Simulation summary

With DFT-r2SCAN, we obtain for the (001) facet of tetragonal La2RhAl4Ge2 (I4/mmm) an electron work function of 2.16 eV.
Calculations on the (170) facet of orthorhombic CaPdSn2 (Cmcm) with DFT-r2SCAN yield an electron work function of 3.40 eV.
Calculations on the (110) surface of Ga2VO4 (Imma) with DFT-r2SCAN yield an electron work function of 3.97 eV.
With DFT-r2SCAN, we obtain for the (21-31) facet of rhombohedral Mo7Cr (R-3m) an electron work function of 4.12 eV.